Computed values

GFN1-xTB (tight binding) gives anti-CdI2-type Ti2O (P-3m1) (+3% shear strain between [11-20] and [1-100]) a density of states within about 0.2 eV of the Fermi level of 2.281 states/eV per atom, a mean Fermi velocity of 0.796 10⁵ m/s, an energy relative to the unstrained cell of 2.264 meV/atom and a shear stress of 1.979 GPa.
rMGGAC gives V4NbC4 (I4/m) a density of states within about 0.2 eV of the Fermi level of 0.673 states/eV per atom.
r2SCAN+SOC gives Zr2InMg (P4/mmm, tetragonal) (on the lattice of Zr2InAl) a density of states within about 0.2 eV of the Fermi level of 0.794 states/eV per atom and a mean Fermi velocity of 3.442 10⁵ m/s.
DFT-PBEsol gives In2CoNiSb2 (R3m, rhombohedral) (+1% biaxial strain in the (10-10) plane, other dimensions held) a density of states within about 0.2 eV of the Fermi level of 0.381 states/eV per atom, an energy relative to the unstrained cell of 2.733 meV/atom and a mean in-plane stress, positive in tension of 2.156 GPa.
optB88-vdW predicts that Cu2ZnPbSe4 (I-4, tetragonal) has a density of states within about 0.2 eV of the Fermi level of 0.309 states/eV per atom.
HISS gives Sc2CoIn (P4/mmm, tetragonal) (-1% biaxial strain in the (100) plane) a density of states within about 0.2 eV of the Fermi level of 0.321 states/eV per atom, a spin polarisation near the Fermi level of 7.19 %, a largest spin moment on one atom of 1.846 μB, an energy relative to the unstrained cell of 1.117 meV/atom and a mean in-plane stress, positive in tension of -1.072 GPa.
DFT-r2SCAN predicts that Pt6CdAg3 (Pm, monoclinic) (+0.75% biaxial strain in the (010) plane) has a density of states within about 0.2 eV of the Fermi level of 0.556 states/eV per atom, an energy relative to the unstrained cell of 1.892 meV/atom and a mean in-plane stress, positive in tension of 2.340 GPa.
DFT-HSE06 predicts that Hf2PdSi2 (Immm, orthorhombic) (at 3 GPa) has a density of states within about 0.2 eV of the Fermi level of 0.394 states/eV per atom.